Compound & Functional & Remark & Resistivity–mean free path product for transport along a, constant-λ approximation [×10⁻¹⁶ Ω m²] & ρ₀λ product along b (constant mean free path approximation) [×10⁻¹⁶ Ω m²] & c-axis ρ₀λ figure of merit in the constant-mean-free-path approximation [×10⁻¹⁶ Ω m²] & ρλ averaged over directions at constant λ [×10⁻¹⁶ Ω m²] \\
\hline
CrB-type NbB & r2SCAN (VASP) & not checked against measurements & 19.1 & 12.8 & 12.7 & 14.3 \\